Calculated properties

| Crystal | Symmetry | Functional | Result | lab value |
|---|---|---|---|---|
| zircon-type LuPO4 | I41/amd | HSE | density ρ 6.457 g/cm³; mean distance to the closest neighbouring atom 1.658 Å; a-axis length 6.826 Å; unit cell dimension c 5.961 Å; average P-site bond length (4 nearest neighbors) 1.534 Å | density = 6.5 g/cm³ (single crystal, Ce-activated), a = 6.798, c = 5.961 Å (zircon) |
| rhombohedral Cu2In2SnSb | R3m | r²SCAN | density ρ 7.602 g/cm³; mean distance to the closest neighbouring atom 2.734 Å; a-axis length 4.469 Å; unit cell dimension c 22.63 Å; average Cu-site bond length (8 nearest neighbors) 2.769 Å | - |